Simulation summary

compound  theory  remark  result
Fm-3m Li2Se(111) on Fm-3m Li2S(111)  r²SCAN+rVV10  -  work of separation 0.910 J m-2; minimum distance across the interface d<sub>min</sub> 2.45 Å; interfacial dipole shift -0.0397 eV
film of Pt (110) on PbBr<sub>2</sub> (001), fit 2  r²SCAN+rVV10  this method failed a lab check: work of separation  work of separation 1.09 J m-2
P42/mnm MgF2(101) on Pnma BeAl2O4(100)  r²SCAN+rVV10  -  work of separation 1.63 J m-2; minimum distance across the interface d<sub>min</sub> 1.75 Å; interfacial dipole shift 0.654 eV
film of CaF<sub>2</sub> (111) on MgSe (100)  r²SCAN+rVV10  -  work of separation 0.384 J m-2; minimum distance across the interface d<sub>min</sub> 1.97 Å; interfacial dipole shift -1.18 eV
R-3c LaCuO3(01-12) on Fm-3m ThP(100)  r²SCAN+rVV10  -  work of separation 5.05 J m-2; minimum distance across the interface d<sub>min</sub> 2.13 Å; Φ(LaCuO<sub>3</sub>) − Φ(ThP) 3.58 eV
Fm-3m ZrC(100) on Pnma NiSi(001)  r²SCAN+rVV10  -  work of separation 3.06 J m-2; minimum distance across the interface d<sub>min</sub> 1.81 Å; Φ(ZrC) − Φ(NiSi) -0.455 eV
Fm-3m Co2MnSn(100) on Fm-3m CaS(100)  r²SCAN+rVV10  this method failed a lab check: work of separation  work of separation 1.17 J m-2
film of SrO (100) on Sr<sub>3</sub>P<sub>2</sub>O<sub>8</sub> (01-12)  r²SCAN+rVV10  -  work of separation 0.703 J m-2; minimum distance across the interface d<sub>min</sub> 2.43 Å; interfacial dipole shift -0.280 eV
film of AlN (11-20) on Li<sub>2</sub>O (111)  r²SCAN+rVV10  -  work of separation 1.37 J m-2; minimum distance across the interface d<sub>min</sub> 1.81 Å; interfacial dipole shift 2.76 eV
film of BeO (10-10) on KF (100)  r²SCAN+rVV10  -  work of separation 0.583 J m-2; minimum distance across the interface d<sub>min</sub> 1.61 Å; interfacial dipole shift 2.57 eV
film of SrS (100) on InP (100)  r²SCAN+rVV10  -  work of separation 0.773 J m-2; minimum distance across the interface d<sub>min</sub> 2.69 Å; interfacial dipole shift -1.38 eV
film of cubic ZnS (110) on CeO<sub>2</sub> (110)  r²SCAN+rVV10  -  work of separation 1.26 J m-2; minimum distance across the interface d<sub>min</sub> 1.97 Å; interfacial dipole shift 2.50 eV
film of K<sub>2</sub>SiF<sub>6</sub> (110) on orthorhombic CsPbBr<sub>3</sub> (010)  r²SCAN+rVV10  -  work of separation 0.286 J m-2; minimum distance across the interface d<sub>min</sub> 2.78 Å; interfacial dipole shift -0.0630 eV
CdPb<sub>2</sub>O<sub>2</sub>Cl<sub>2</sub> homobilayer  r²SCAN+rVV10  -  work of separation 0.354 J m-2; shear stiffness per unit area 21.9 GPa/nm; vertical gap between the layers' outermost atomic centres 2.61 Å
film of PbF<sub>2</sub> (111) on InSe (0001) [P6<sub>3</sub>/mmc]  r²SCAN+rVV10  -  work of separation 0.330 J m-2; minimum distance across the interface d<sub>min</sub> 3.38 Å; interfacial dipole shift 0.182 eV
film of ScF<sub>3</sub> (110) on Bi<sub>2</sub>TeO<sub>5</sub> (100)  r²SCAN+rVV10  -  work of separation 0.998 J m-2; minimum distance across the interface d<sub>min</sub> 2.15 Å; interfacial dipole shift 2.90 eV